At the r²SCAN+U level, ZnMnTeO₆ (space group P312) shows a computed lowest direct bandgap of 2.68 eV.
According to a search for hops corrected in HSE06 (with a learned potential, which alone relaxed some or all structures), Sc₂HfO₅ (space group C2/c) (ion: H, by: interstitial, directions: 1) has a hydrogen interstitial migration energy along the most favorable pathway (HSE06) of 0.99 eV.
According to r²SCAN, against HSE06's band edges, a nitrogen atom occupying an oxygen lattice site (NO) in CaSO₃ (calcium sulfite) (space group P6₃) has an acceptor transition level relative to the valence band maximum of 0.92 eV and an energy depth of the deepest N-related level of 0.92 eV.
At the r2SCAN meta-GGA level, CsTa₂O₅F (space group I4̄m2) shows a volume of 16.2 Å³/atom.